Au₂Ag₂SnBi in I4mm, neutral Sn antisite on the Bi site (Sn_Bi), 30-atom supercell, referenced to the pure elements | MACE-MPA-0 (machine-learned potential) | defect formation energy: -0.2 eV
FeCo₄Al₅(110) in P4/mmm, 4.0 Å thick film | PBEsol+SOC | surface energy per unit area: 2.4 J m⁻²
MgAc₂O₄(100) in I4/mmm, 3.9 Å thick film | r2SCAN+D4 | surface energy per unit area: 1.1 J m⁻²
chalcopyrite ZnSnN2 in I-42d, (110) surface, 5.0 Å film | r2SCAN+SOC | surface energy per unit area: 1.7 J m⁻²
HfGeN₂O(010) in Cc, 9.3 Å thick film | HSE06 hybrid DFT (remark: doubtful: the cells may differ in a second way, such as a distortion that only some of them made, so their differences needn't come from the stated change) | theoretical band gap: 2.7 eV
TaPdTe2 in P21/c, sheet, 1 layer | rVV10 | E_form: -0.2 eV per atom
Sn₂Si₅ in C2/m, neutral Si vacancy (V_Si) (site 2 of 5), 42-site supercell | HSE06 hybrid DFT | theoretical electronic gap between occupied and empty levels: 0.000 eV
Mn₂CoO₆, sheet | r2SCAN+rVV10 | maximum atom-resolved spin moment: 2.678 μB
Cs₃ReO₄(100) in I4̄2m, 10.1 Å thick film | DFT (PBEsol) | conduction band minimum below the vacuum level: 2.2 eV
TiCuB(001) in Cmcm, 4.5 Å thick film | r2SCAN meta-GGA | surface energy per unit area: 2.9 J m⁻²
Ge5SSe3Te in R3m, (11-20) surface, 5.9 Å film | DFT-LDA (remark: doubtful: it includes the strain energy of another functional's geometry) | surface energy per unit area: 0.5 J m⁻²
Mg₄SnTe₅ in Imm2 | HSE06 hybrid DFT | average volume per atom: 36 Å³/atom
Mn3Si in P4/mmm, Ge substituting for Si, 1 in 8 | DFT (PBEsol) | unit-cell edge length a: 3.951 Å | lattice parameter c: 2.758 Å | average nearest-neighbor distance at the 8-coordinate dopant site: 2.433 Å | relative change in mean atomic volume: 1.032 %
Ir₆Zn₃Al₂Ga in Cmmm | SevenNet-0 (machine-learned potential) | bulk modulus K: 233 GPa
Ca₂Mg₄Zn(0001) in R3̄m, 22.2 Å thick film | PET-MAD-S 1.6 (machine-learned potential) | surface energy per unit area: 0.6 J m⁻²
Lu₃Te₂SeH₃ in R32 | HSE06 hybrid DFT | E_form: -1.3 eV per atom
AgInGa₂ in P4/mmm, neutral In antisite on the Ag site (In_Ag), 32-site supercell | HISS | DOS near EF (about ±0.4 eV): 0.305 states/eV per atom
Ag₄CuAuN₂Te₈ in P4̄ | vdW-DF3-opt1 | DOS near EF (about ±0.4 eV): 0.514 states/eV per atom
NaCoF₃(001) in Pnma, 10.7 Å thick film | r2SCAN+rVV10 (remark: not the ground state; doubtful: it includes the strain energy of another functional's geometry) | surface energy per unit area: 0.8 J m⁻²
trigonal BaSi₂ in P3̄m1, neutral Ba vacancy (V_Ba), Ba-rich limit, 27-atom supercell | AM05 (remark: doubtful: it includes the strain energy of another functional's geometry) | defect formation energy: 2.9 eV
LaAgPb(112̄0) in P6₃mc, 9.7 Å thick film | r2SCAN+SOC (remark: doubtful: it includes the strain energy of another functional's geometry) | surface energy per unit area: 1.0 J m⁻²
Na₃Ba₃AsSb₂ in P6̄2m | HSE06 hybrid DFT | theoretical band gap: 1.3 eV
Cr₂Fe₅ in I4/mmm | DFT (PBEsol) | E_form: 0.0 eV per atom
ordered Cs₀.₅Rb₀.₅HCl₂(100) in I422, 10.7 Å thick film | DFT-LDA (remark: doubtful: it includes the strain energy of another functional's geometry) | surface energy per unit area: 0.2 J m⁻²